First-principles data

Nb5WC3N3 (P3m1), neutral C vacancy (site 1 of 3), 48-site supercell by PBEsol → average DOS within approximately ±0.4 eV of the Fermi level 0.345 states/eV per atom
Ga3Al2PAs4 (Cm), (010) surface, 8.0 Å film by r²SCAN+D3(BJ)-ATM → valence band maximum below the vacuum level 5.46 eV
LiSeAsS (Cm), Si substituting for As, 1 in 8 by HSE06 (remark: doubtful: it includes the strain energy of another functional's geometry) → substitution energy E_sub -0.10 eV
Pd2Se3 (010) (Pbcn), thickness t = 13.0 Å by HSEsol (remark: doubtful: it includes the strain energy of another functional's geometry) → surface energy σ 0.64 J m⁻²
CoNi2Zn (P4/mmm), (110) surface, 7.1 Å film by r2SCAN → net magnetization 0.73 Bohr magnetons per atom
Mg5Pd6Sn (P2/m), Au substituting for Pd (next to 7 Mg, 6 Pd and 1 Sn), 1 in 12 by optB86b-vdW (remark: doubtful: it includes the strain energy of another functional's geometry) → substitution energy E_sub 0.29 eV
Ti2Pt3Zn (C2/m) by r2SCAN → average DOS within approximately ±0.4 eV of the Fermi level 0.509 states/eV per atom, spin polarization around the Fermi energy 15.71 %, largest local magnetic moment (spin contribution) 0.827 Bohr magnetons
CaCuO2 (Cmmm), neutral Cu vacancy (10-fold site), 32-site supercell by LDA → average DOS within approximately ±0.4 eV of the Fermi level 0.306 states/eV per atom